* Ta2W3S5Se5 (Cm), Te substituting for Se (site 1 of 5), 1 in 15: r2SCAN+SOC (remark: doubtful: it includes the strain energy of another functional's geometry) substitution energy 0.88 eV
* tetragonal CuHg<sub>2</sub>GaTe<sub>4</sub> (I-4, #82), Mg substituting for Cu (MgCu), substitution level 1/5: hybrid DFT (HSE06) (remark: doubtful: it includes the strain energy of another functional's geometry) substitution energy -0.62 eV
* rhombohedral La<sub>2</sub>FePdO<sub>6</sub> (R-3, #148), Ni substituting for Pd (NiPd), substitution level 1/4: DFT (r2SCAN) (remark: not the ground state) substitution energy -1.88 eV
* SnGeSi10 (P3m1), Mg substituting for Sn, 1 in 4: MACE-MPA-0 (machine-learned potential) substitution energy 0.50 eV
* Hg2Zn3Se5 (Cm), Cd substituting for Zn (site 1 of 3), 1 in 9: DFT (r2SCAN) substitution energy 0.09 eV
* YPd3S4 (Pm-3n), Br substituting for S, 1 in 16: hybrid DFT (HSE06) substitution energy 1.02 eV
* δ′-Ti<sub>2</sub>N, Cd substituting for Ti (CdTi), substitution level 1/20: hybrid DFT (HSE06) substitution energy 3.87 eV
* monoclinic Sc<sub>2</sub>In<sub>3</sub>GaN<sub>6</sub> (Cm, #8), O substituting for N (ON) (site 6 of 6), substitution level 1/24: DFT-PBEsol substitution energy -2.20 eV
* Na3N (Pm-3m), P substituting for N, 1 in 8: DFT (r2SCAN) (remark: doubtful) substitution energy -1.51 eV
* NbTi5Si6 (Immm), Al substituting for Si (site 1 of 3), 1 in 12: PET-OMat-S (machine-learned potential) substitution energy 0.23 eV
* Pd5Al3 (Pbam), Li substituting for Al (8-fold site), 1 in 12: DFT (r2SCAN) substitution energy 0.85 eV
* tetragonal ZrS (P4/nmm, #129), Bi substituting for Zr (BiZr), substitution level 1/16: optB86b-vdW (remark: doubtful: it includes the strain energy of another functional's geometry) substitution energy 3.53 eV
* Cu6Zn (R-3), Li substituting for Zn, 1 in 4: BEEF-vdW (remark: doubtful: it includes the strain energy of another functional's geometry) substitution energy -0.03 eV
* tetragonal AgGa<sub>3</sub>As<sub>2</sub>Se<sub>2</sub> (P-4m2, #115), Al substituting for Ga (AlGa) (next to 2 As and 2 Se), substitution level 1/12: BLYP (remark: doubtful: it includes the strain energy of another functional's geometry) substitution energy -0.95 eV
* TaSi2 (P3212), W substituting for Si, 1 in 18: SevenNet-0 (machine-learned potential) substitution energy 0.99 eV
* Y4PdAg2Ga (R-3m), In substituting for Ga, 1 in 4: DFT-PBEsol substitution energy 0.17 eV
* trigonal Cu<sub>2</sub>Al<sub>3</sub> (P-3m1, #164), Hf substituting for Al (HfAl) (11-fold site), substitution level 1/27: r2SCAN+SOC (remark: doubtful: it includes the strain energy of another functional's geometry) substitution energy 0.63 eV
* Mg5Si3 (I4/mcm), Ag substituting for Mg (5-fold site), 1 in 40: DFT (LDA) (remark: doubtful: it includes the strain energy of another functional's geometry) substitution energy 0.33 eV
* LaPt4Ag (F-43m), Ni substituting for Pt, 1 in 16: MS0 (remark: doubtful: it includes the strain energy of another functional's geometry) substitution energy 0.67 eV
* cubic VCr<sub>4</sub>Al (F-43m, #216), Mn substituting for Cr (Mn<sub>Cr</sub>), substitution level 1/16: BEEF-vdW substitution energy -0.32 eV
* CrVO4-type AlPO<sub>4</sub>, Sn substituting for P (SnP), substitution level 1/8: optB88-vdW (remark: doubtful: it includes the strain energy of another functional's geometry) substitution energy 6.19 eV
* monoclinic Ba<sub>2</sub>ZnAl<sub>2</sub> (C2/m, #12), Au substituting for Zn (AuZn), substitution level 1/7: optB88-vdW (remark: doubtful: it includes the strain energy of another functional's geometry) substitution energy -0.76 eV
* cubic In<sub>2</sub>Ge<sub>2</sub>O<sub>7</sub>, P substituting for In (PIn), substitution level 1/8: r2SCAN+D3(BJ) substitution energy 2.74 eV
* hexagonal Nb<sub>2</sub>PdAl<sub>3</sub> (P6<sub>3</sub>/mmc, #194), Ti substituting for Nb (TiNb), substitution level 1/12: DFT (LDA) (remark: doubtful: it includes the strain energy of another functional's geometry) substitution energy 0.07 eV
* orthorhombic Sr<sub>2</sub>Ir<sub>4</sub>SnSb<sub>3</sub> (C222, #21), P substituting for Sb (PSb) (5-fold site), substitution level 1/9: SevenNet-l3i5 (machine-learned potential) substitution energy -0.53 eV
* L12 TiRh<sub>3</sub>, As substituting for Ti (AsTi), substitution level 1/8: DFT-PBEsol substitution energy 1.83 eV
* tetragonal AgCuTl<sub>2</sub>Cl<sub>6</sub> (I4/mmm, #139), Ge substituting for Tl (GeTl), substitution level 1/8: hybrid DFT (HSE06) (remark: doubtful: it includes the strain energy of another functional's geometry) substitution energy 0.27 eV
* tetragonal Hf<sub>4</sub>N<sub>5</sub> (I4/m, #87), P substituting for N (PN) (4-fold site), substitution level 1/20: hybrid DFT (HSE06) substitution energy 2.22 eV
* tetragonal Ca<sub>2</sub>Ir<sub>3</sub>ZnGa<sub>4</sub> (P-4m2, #115), Hg substituting for Ga (HgGa) (site 2 of 3), substitution level 1/16: PET-MAD-S 1.6 (machine-learned potential) substitution energy 1.78 eV
* Sc4Ge2Sb (I-42d), Bi substituting for Sb, 1 in 4: SCAN+rVV10 (remark: doubtful: it includes the strain energy of another functional's geometry) substitution energy 0.51 eV
* wurtzite MgSe, Ga substituting for Mg (GaMg), substitution level 1/24: r2SCAN+D3(BJ) (remark: doubtful: it includes the strain energy of another functional's geometry) substitution energy 2.86 eV
* triclinic Nb<sub>2</sub>O<sub>5</sub> (P-1, #2), Ru substituting for Nb (RuNb), substitution level 1/8: DFT (LDA) (remark: doubtful: it includes the strain energy of another functional's geometry) substitution energy 7.39 eV